Calculated properties

With rev-vdW-DF2, we obtain for PbZnS2 [No. 187] a volume per atom of 28 Å³/atom.